Crystal	System	Functional	Remark	Bader partial charge on the reacting Cu atom in the transition-state structure [e]	Bader partial charge on the reacting Ru atom in the transition-state structure [e]	Bader partial charge on the reacting C atom in the transition-state structure [e]
clean Cu(111) surface	reaction Ru(tmm)(CO)3 → Ru(tmm)(CO)2* + CO* (Ru(tmm)(CO)3 = tricarbonyl(trimethylenemethane)ruthenium) at a full inhibitor layer of hexafluoroacetylacetone (enol) (bound by Hhfac → C5HO2F6* + ½ H2; 2.7 per nm²), less one molecule per cell,, simulation cell cross-section 1.48 nm²	r²SCAN+rVV10	the inhibitors move aside, over an unknown barrier	0.15	0.61	0.83